Calculated properties

crystal & symmetry & method & net magnetic moment μ [μB/atom] \\
\hline
Na2LiTlF6 & R-3 & r2SCAN & 0.00 \\
RhIrBe2 & Fm-3m & r2SCAN & 0.00 \\
Ta2Ir2InSb & I-42d & PBE & 0.00 \\
CsCo2O(BO3) & P-62c & r2SCAN & 0.00 \\
KLi3Zr2Br12 & C2 & r2SCAN & 0.00 \\
K2EuTa2O7 & I4/mmm & r2SCAN & 0.00 \\
Fe2F5 & C2/c & r2SCAN+U+rVV10 & 0.00 \\
CeRu3Si2 & P6/mmm & r2SCAN & 0.08 \\